First-principles data

Task: estimate the r²SCAN result for polar orthorhombic ZrO<sub>2</sub> (space group Pca2_1) with 3.12% of the cations replaced by Sr and 3.12% by Mo (stress-free, Zr<sub>30</sub>SrMoO<sub>64</sub> SQS supercell, one configuration) (remark: not checked against measurements).
Answer: one third of the trace of the optical dielectric tensor 5.10

Q: What does r²SCAN give for Ga-site B complexed with a N interstitial in wurtzite gallium nitride (ground-state structure at each charge state q) (remark: not checked against measurements)?
A: The charge-state transition level (-1/0) referenced to the VBM is 1.90 eV, the dε(0/-1)/dP, referenced to the VBM is 3 meV/GPa and the d(E<sub>C</sub> − E<sub>T</sub>)/dp, 0/-1 level is 33 meV/GPa.

Task: estimate the ωB97X-D3(BJ) result for the reactant-side complex in the gas-phase protolytic ligand exchange Al(CH<sub>3</sub>)<sub>3</sub> + (CH<sub>3</sub>)<sub>3</sub>CNH<sub>2</sub> → Al((CH<sub>3</sub>)<sub>3</sub>CNH)(CH<sub>3</sub>)<sub>2</sub> + CH<sub>4</sub> (in the singlet electronic state).
Answer: aluminum–carbon distance for the bond that the reaction cleaves 1.98 Å, Mayer bond order of the Al–C bond broken in the reaction 1.02, hydrogen–nitrogen distance for the bond that the reaction cleaves 1.02 Å, Mayer bond order of the H–N bond broken in the reaction 0.95, Al–N distance (bond formed in the reaction) 2.08 Å and Al-N Mayer bond order (bond formed by the reaction) 0.47

Task: estimate the RPBE result for H at the coincidence interface of Cu(111) with Ta-terminated trigonal Ta2N(0001) (one solute atom per 0.72 nm², matched at 13:9 surface cells, rotated by 13.9°, Ta2N strained by -1.2% and -1.2%) (remark: the same calculation in r2SCAN missed its lab check; an idealized interface, with no sites tried inside the Ta2N; the conductor would break within itself first).
Answer: Rice-Wang strengthening energy per solute atom (positive = strengthening, negative = embrittling), solute remaining on the Ta<sub>2</sub>N surface -0.98 eV

Q: What does r2SCAN+rVV10 give for Pca2₁ HfO<sub>2</sub> (at the equilibrium lattice parameters)?
A: The crystal density is 10.560 g/cc and the effective polar-mode frequency is 312 1/cm.

Task: estimate the r²SCAN result for polar orthorhombic (Pca21) Hf0.5Zr0.5O2 with Ge on 6.25% of the cation sites ((111) film at -1% biaxial strain, one quasi-random Hf15Zr15Ge2O64 cell, single domain, axis 1 the long one and 3 along the polarization as counted from fluorite) (remark: not checked against measurements).
Answer: elastic stiffness C<sub>11</sub> 311 GPa, elastic stiffness C<sub>22</sub> 389 GPa, elastic stiffness C<sub>33</sub> 393 GPa, elastic stiffness C<sub>23</sub> 136 GPa, elastic stiffness C<sub>13</sub> 95 GPa and elastic stiffness C<sub>12</sub> 124 GPa

Task: estimate the optB86b-vdW on r2SCAN geometries result for the neutral vacancy in Ru (ruthenium) (space group P6<sub>3</sub>/mmc, no. 194) (remark: not checked against measurements).
Answer: defect formation energy, ΔE<sub>f</sub> 2.93 eV

Task: estimate the HSE06 on r2SCAN geometries result for a Zn atom (neighbours O at 1.87, 1.99 and 2.07 Å; H at 1.72 Å; nearest metal Ga at 2.95 Å; 1.72 Å from the defect) at an O vacancy holding one H (charge 0; as H on metal; the missing O was bonded to 1 Ga and 2 Zn; nearest metals Ga at 1.7 Å, Zn at 2.1 Å, In at 2.6 Å, Zn at 3.0 Å and Zn at 3.4 Å) in amorphous InGaZnO4 (remark: a learned potential made the glass; this form is never the stable one in HSE06).
Answer: s-channel spin population in the atom's projector augmented-wave sphere 0.004 electrons, on-site p spin magnetisation within the PAW radius 0.005 electrons and d contribution to the atomic spin moment inside the PAW sphere 0.001 electrons

Task: estimate the HSE result for ZrPt (space group Cmcm) (r2SCAN structure, axes a < c < b) (remark: the lattice has imaginary phonons at 295 K in one or more functionals).
Answer: ballistic-limit conductance per cross-sectional area, current crossing the (001) plane 0.328 ×10¹⁵ S/m², ballistic-limit conductance per cross-sectional area, current crossing the (100) plane 0.491 ×10¹⁵ S/m², ballistic-limit conductance per cross-sectional area, current crossing the (010) plane 0.353 ×10¹⁵ S/m², ballistic-limit conductance per cross-sectional area, current crossing the (110) plane 0.482 ×10¹⁵ S/m², ballistic-limit conductance per cross-sectional area, current crossing the (101) plane 0.462 ×10¹⁵ S/m² and ballistic-limit conductance per cross-sectional area, current crossing the (011) plane 0.329 ×10¹⁵ S/m²

Q: What does r2SCAN-D4//ωB97X-D3(BJ) give for CoH(CO)⁻ formation from gaseous CoH(CO)<sub>2</sub> by electron-induced dipolar dissociation with loss of CO⁺ (remark: not checked against measurements; the double hybrid and the other functionals disagree)?
A: The thermochemical threshold at 0 K is 13.74 eV.

Task: estimate the r2SCAN-D4//PBE0-D3(BJ) result for the gas-phase reaction SiH3(OiPr) → SiH4 + Me2CO (remark: not checked against measurements).
Answer: ΔH‡_298K for a single step 261.7 kJ/mol

Task: estimate the scalar-relativistic r2SCAN result for an isolated pair of neutral Ga and Nb atoms (lowest electronic state found, positive if the Nb end is positive).
Answer: μ(R = 2.2 Å) 1.26 D and μ(R = 2.4 Å) 1.31 D

Task: estimate the HSE result for H interstitial in amorphous In-Ga-Zn-O (In:Ga:Zn = 2:2:1) (number of atoms: 168, sample index: 5) (remark: a learned potential made the glass; the activation energy is too high, to judge by measurements).
Answer: long-range E<sub>m</sub> from the lowest-energy site in the +1 charge state 1.43 eV

Q: What does r²SCAN give for W diffusing by the vacancy mechanism in Re (rhenium) (space group P6<sub>3</sub>/mmc, no. 194) (replacing rhenium, with a rhenium-site vacancy as its partner) (remark: not checked against measurements)?
A: The E<sub>m</sub> (3D) is 1.67 eV, the energy of the highest solute–vacancy exchange transition state above the lowest-energy solute–vacancy pair is 1.01 eV and the solute–vacancy binding energy (positive = attractive) is 0.11 eV.

Q: What does r2SCAN+rVV10//rev-vdW-DF2 give for the reaction Rh(cod)(Cp)* + O* → Rh(Cp)* + cyclo[CH(O)CH2CH2CHCHCH2CH2CH]* on Rh(111) (cod: 1,5-cyclooctadiene) (remark: this method puts whole depositions too far uphill; the slab's lower magnetic state isn't used)?
A: The reaction energy for separately adsorbed reactants and products is -0.77 eV.

Task: estimate the r²SCAN result for TaN (tantalum nitride) (space group P-6m2, no. 187) (WC-type, uniaxial tension along [0001], other stress components relaxed).
Answer: ΔV/V<sub>0</sub> at 15% tensile strain 11.4 %

Q: What does binary-encounter-Bethe (BEB) theory on Hartree-Fock orbitals with an ωB97M-V threshold give for gaseous SiF3(SMe) (name: trifluoro(methanethiolato)silane) (remark: not checked against measurements)?
A: The total ionisation cross section σ<sub>ion</sub> for 12 eV electrons is 0.280 Å², the total ionisation cross section σ<sub>ion</sub> for 15 eV electrons is 0.933 Å², the total ionisation cross section σ<sub>ion</sub> for 20 eV electrons is 2.49 Å², the total ionisation cross section σ<sub>ion</sub> for 30 eV electrons is 5.88 Å², the total ionisation cross section σ<sub>ion</sub> for 50 eV electrons is 9.20 Å² and the total ionisation cross section σ<sub>ion</sub> for 70 eV electrons is 10.3 Å².

Task: estimate the r2SCAN+rVV10 result for layered hexagonal AlN doped with 33.3 cat% In, held flat (in-plane lattice fixed to that of wurtzite (0001) at +1% biaxial strain, one Al<sub>32</sub>In<sub>16</sub>N<sub>48</sub> special quasirandom structure) (remark: not checked against measurements).
Answer: relative energy with respect to the wurtzite film 457.1 meV per formula unit

Task: estimate the rev-vdW-DF2//r2SCAN+rVV10 result for the reaction [C2H5O]* + Mo(NtBu)2(NMe2)2 → NMe2* + [C2H5O]Mo(NtBu)2(NMe2) (Mo(NtBu)2(NMe2)2 = bis(tert-butylimido)bis(dimethylamido)molybdenum) at a full inhibitor layer of ethanol (bound by EtOH → C2H5O* + ½ H2; 6.7 per nm²), less one molecule per cell, on bare W(110) (1.48 nm² cell) (remark: not checked against measurements; a higher saddle may lie on the way; an inhibitor lifts off the surface, over an unknown barrier; an unconfirmed saddle; the reference layer relaxed to a lower form).
Answer: energy of the transition state with respect to the separated reactants 2.68 eV and E<sub>a</sub> from the adsorbed state 3.38 eV

Task: estimate the HSE06 at r2SCAN's lattice result for substitutional B complexed with Mn at an interstitial site in diamond cubic silicon (space group Fd-3m, no. 227) (charge state +1, C_3v symmetry).
Answer: ⟨d(B–Si)⟩ (defect B, 4 neighbors, 64-site cell, 1 k-point) 2.159 Å

Q: What does CCSD(T)//ωB97X-D3(BJ) give for the dissociative attachment process e + TiF<sub>2</sub> → F⁻ + TiF in the gas phase (remark: not checked against measurements)?
A: The thermochemical threshold at 0 K is 3.24 eV.

Q: What does r²SCAN give for a vacancy on an O site in a stack of amorphous Al<sub>2</sub>O<sub>3</sub> with TiN(001) electrodes on both sides (interface 1, 2.2 Å from the electrode's outermost plane, site bonded to 3 Al and 1 Ti, 8.6×10¹³ /cm²) (remark: one site in one model; includes a wider rearrangement of the stack; not checked against measurements)?
A: The E^f at E<sub>F</sub> of the metal electrode, vs. O<sub>2</sub> molecules is 6.75 eV, the energy to scavenge this O into the electrode by exchange with an inner N, which moves towards or into the interface (ΔE < 0 favourable) is 7.45 eV, the energy to transfer this site's O onto an already vacant N site of the electrode (negative if energetically favourable) is 2.15 eV and the energy change on moving this site's O atom to the closer interface (negative if energetically favorable) is 1.56 eV.

Task: estimate the optB88-vdW//r2SCAN+rVV10 result for the reaction Hf(NMe2)4 → Hf(NMe2)3* + NMe2* (Hf(NMe2)4 = tetrakis(dimethylamido)hafnium) at a full inhibitor layer of bis(dimethylamino)dimethylsilane (bound by SiMe2(NMe2)2 → SiC4H12N* + C2H6N*; 1.3 per nm²) on clean (001) surface of C54-TiSi<sub>2</sub> (lateral cell area: 1.57 nm²) (remark: not checked against measurements; a product has no bond to the surface, and might desorb; the inhibitors move aside, over an unknown barrier; the slab has a lower form).
Answer: ΔE<sub>rxn</sub> (separated reactants → adsorbed products) 1.66 eV

Q: What does transition-state theory on ωB97M-V//r2SCAN+rVV10 give for the reaction O-H* + MoO2Cl2 → O-MoO2Cl* + HCl at a full inhibitor layer of butanethiol (bound by BuSH + OH* → C4H9S* + H2O; 2.7 per nm²), less one molecule per cell, on amorphous TiO<sub>2</sub> with 4.1 OH/nm² (1.46 nm² supercell, gas pressure 10 Pa) (remark: not checked against measurements; one patch of a glass that a learned potential made; with estimated vibrations)?
A: The log₁₀ of the net reaction rate per surface site (s⁻¹) at 250 °C, side reactions ignored is 0.6, the log₁₀ of the net reaction rate per surface site (s⁻¹) at 400 °C, side reactions ignored is 1.0 and the log₁₀ of the net reaction rate per surface site (s⁻¹) at 550 °C, side reactions ignored is 0.7.

Task: estimate the r2SCAN-D4/SMD//B3LYP-D4 with no outer waters result for the ligand-exchange equilibrium [Au(H<sub>2</sub>O)<sub>4</sub>]³⁺ + SO<sub>4</sub>²⁻ ⇄ [Au(HSO<sub>4</sub>)(OH)(H<sub>2</sub>O)<sub>2</sub>]⁺ + H<sub>2</sub>O in aqueous medium (ligand, in any protonation state: sulfate) (remark: the same calculation in ωB97M-V/SMD missed its lab check; the method's mean absolute error on like measurements is 8.8 log units).
Answer: log₁₀ K<sub>bind</sub> (25 °C) 32.9

Q: What does PBEsol + Landauer transport give for the fcc Cu(111) / Al2Mo-terminated R-3c Al5Mo(0001) junction (listed from the bottom up, matched at 4:1 surface cells, strained by up to 1.6%, each crystal's close-packed rows turned from the last one's by 28°) (remark: the same calculation in r2SCAN missed its lab check on sharp joins of pure metals; an idealized interface; may not be converged)?
A: The specific resistance is 7.46 fΩ m², the 1 − T̄ for electrons incident from the lower Cu (T̄ = mean transmission probability) is 90.3 %, the mean interface reflection probability for electrons from the upper Al<sub>5</sub>Mo is 71.3 % and the Landauer conductance per unit area is 0.1083 ×10¹⁵ S/m².

Task: estimate the r2SCAN + T-matrix and Boltzmann transport result for Pd on Si's site in 4H-SiC (space group P63mc) (4H polytype, hexagonal (h) Si site, charge -1, 3 unpaired electrons, no free-carrier scattering, 1e20 defects/cm³) (remark: this method missed its lab check on dopants that give free carriers; the defect's scattering is probably a little low; leaves out scattering by the defect's spin or reorientation).
Answer: average phonon-defect scattering rate at 2 THz due to force-constant changes only 0.11 ns⁻¹, average phonon-defect scattering rate at 3 THz due to force-constant changes only 0.63 ns⁻¹, average phonon-defect scattering rate at 4 THz due to force-constant changes only 2.5 ns⁻¹, average phonon-defect scattering rate at 6 THz due to force-constant changes only 44 ns⁻¹, average phonon-defect scattering rate at 8 THz due to force-constant changes only 140 ns⁻¹ and average phonon-defect scattering rate at 12 THz due to force-constant changes only 90 ns⁻¹

Task: estimate the CCSD(T)//ωB97X-D3(BJ) result for gaseous Ti(OMe) (name: methoxotitanium) (remark: not checked against measurements).
Answer: anion vertical detachment energy 0.94 eV

Q: What does PBE0-D3(BJ)//ωB97X-D3(BJ) give for the gas-phase dissociative ionization e⁻ + TiCl3(NSi2H6) → TiCl2(NSi2H6)⁺ (rearranged) + Cl + 2 e⁻ (remark: not checked against measurements)?
A: The thermochemical threshold at 0 K is 11.30 eV.

Q: What does r2SCAN+rVV10 give for the etch step (*NH)2(*O)Si(OH) + HCl(g) → (*NH)(*O)SiCl(OH) + *NH2 (HCl breaking the Si-N back bond) on amorphous Si<sub>2</sub>N<sub>2</sub>O with 1.7 × 10¹⁴ NH<sub>2</sub>/cm², 3.4 × 10¹⁴ OH/cm² and 3.4 × 10¹⁴ NH/cm² (cleavage of the 1.73 Å bond of the Si initially coordinated by O at 1.62 and 1.66 Å and N at 1.70 and 1.73 Å, cell area 1.18 nm²) (remark: this method missed its lab check on barriers; a higher saddle may lie on the way; its edge-sharing tetrahedra may be unusually reactive; one patch of a glass that a learned potential made; one site of one small amorphous model; the saddle covers only a later part of the step; the surface is metastable, as it has a lower form)?
A: The energy of the transition state with respect to the infinitely separated reactants is 0.04 eV.

Task: estimate the LAK on r2SCAN geometries result for an In atom (neighbours O at 2.07, 2.09, 2.12 and 2.23 Å; nearest metal Ga at 2.87 Å; 1.93 Å from the defect) at an O vacancy (charge +1; the missing O was bonded to 1 In, 2 Ga and 1 Zn; nearest metals Ga at 1.8 Å, In at 1.9 Å, Ga at 2.1 Å, Zn at 2.5 Å and Zn at 3.5 Å) in amorphous phase of In-Ga-Zn-O with 1:2:1 cation stoichiometry (remark: not checked against measurements; a learned potential made the glass; the isotropic part lacks core polarization; this form is never the stable one in HSE06).
Answer: isotropic hyperfine parameter a for In-115 1105 MHz, ¹¹⁵In hyperfine coupling tensor principal component (smallest in magnitude) 1021 MHz, second-strongest principal hyperfine coupling to the indium-115 nucleus 1028 MHz and ¹¹⁵In A-tensor principal value (largest by absolute value) 1267 MHz

Task: estimate the r2SCAN+rVV10 result for an isolated Au adatom on the bare TiN(100) surface (remark: the program warned about an electronic state).
Answer: nearest Ti neighbor distance in the transition-state geometry of the most favorable hop 2.59 Å, perpendicular height at the transition state for the most favourable hop, referenced to the clean surface's highest atom 2.41 Å, Bader charge at the saddle point of the lowest-barrier hop -0.61 e and Hirshfeld spin moment (absolute value) of the diffusing adatom at the top of the lowest hopping barrier 0.00 Bohr magnetons